Calculated properties

At the HISS level, Cd5S3SeTe(010) [Imm2] (8.5 Å thick film) shows an E_vac − E_CBM of 3.87 eV.
At the r²SCAN+D3(BJ)-ATM level, the (001) surface of Cs3H2F [Immm] (6.5 Å film) shows an E_vac − E_CBM of 0.59 eV.